Simulation summary

r2SCAN meta-GGA gives Y2PtAgGa4 [Amm2] a lightness (L*) of 78, a CIELAB a* of 0.00, a CIE 1976 b* coordinate of 3 and a CIELAB chroma C* of 3.

r2SCAN meta-GGA gives NiMn2S4 [Fd-3m] a lightness (L*) of 63, a CIELAB a* of 5, a CIE 1976 b* coordinate of -10 and a CIELAB chroma C* of 11.

r2SCAN meta-GGA gives YNi2Ge2 [P4/nmm] a lightness (L*) of 72, a CIELAB a* of 2, a CIE 1976 b* coordinate of 5 and a CIELAB chroma C* of 5.

r2SCAN meta-GGA gives Mg4IrAg2 [R-3m] a lightness (L*) of 85, a CIELAB a* of -4, a CIE 1976 b* coordinate of 0.00 and a CIELAB chroma C* of 4.

r2SCAN meta-GGA gives LaRhPdSbAs [P4/nmm] a lightness (L*) of 70, a CIELAB a* of -2, a CIE 1976 b* coordinate of 3 and a CIELAB chroma C* of 4.

r2SCAN meta-GGA predicts that CaMgNi2Ge2 [P-3m1] has a lightness (L*) of 74, a CIELAB a* of 4, a CIE 1976 b* coordinate of 15 and a CIELAB chroma C* of 16.

r2SCAN meta-GGA gives Ag4ZnGa4 [I4/mmm] a lightness (L*) of 92, a CIELAB a* of 0.00, a CIE 1976 b* coordinate of 1 and a CIELAB chroma C* of 1.

r2SCAN meta-GGA predicts that Y4RuIr2 [R-3m] has a lightness (L*) of 73, a CIELAB a* of 1, a CIE 1976 b* coordinate of 5 and a CIELAB chroma C* of 5.

r2SCAN meta-GGA gives Ag8ZnGa6 [R-3] a lightness (L*) of 88, a CIELAB a* of 1, a CIE 1976 b* coordinate of 2 and a CIELAB chroma C* of 2.

r2SCAN meta-GGA predicts that Ca3Ga2 [Immm] has a lightness (L*) of 80, a CIELAB a* of -4, a CIE 1976 b* coordinate of 4 and a CIELAB chroma C* of 6.

r2SCAN meta-GGA predicts that HfNb2Cr8Al [R3m] has a lightness (L*) of 84, a CIELAB a* of -2, a CIE 1976 b* coordinate of 3 and a CIELAB chroma C* of 3.

r2SCAN meta-GGA gives Fe3Au2 [I4/mmm] a lightness (L*) of 81, a CIELAB a* of 3, a CIE 1976 b* coordinate of 3 and a CIELAB chroma C* of 4.